First-principles data

Crystal; Case; Method; Remark; Activation energy (from an intermediate) [eV]; Relative energy of the TS (separated reactants = 0) [eV]; Reverse activation energy from an intermediate [eV]; Overall barrier height including desorption, max(E_j − E_i) over all states i and later states j [eV]
α-cristobalite SiO2(101) with 4.9 single silanols per nm²; "reaction O-Zr(NEtMe)3* + H2S → O-Zr(NEtMe)2(SH)* + HNEtMe (co-reactant's ligand exchange; following O-H* + Zr(NEtMe)4 → O-Zr(NEtMe)3* + HNEtMe; the grafted Zr is bonded to one O and one OH of the surface), 1.63 nm² cell"; RPBE//r2SCAN+rVV10; r2SCAN+rVV10 missed its lab check on barriers; 0.73; 0.34; 1.09; 0.73